DFT results

Task: estimate the vdW-DF3-opt2 result for orthorhombic Ta8Ti8C15N (Fmm2).
Answer: density of states within about 0.4 eV of the Fermi energy 0.288 states/eV per atom

Task: estimate the hybrid DFT (HSE06) result for the monoclinic MoV6 (100) surface (C2/m) (8.9 Å slab).
Answer: density of states within about 0.2 eV of the Fermi energy 0.817 states/eV per atom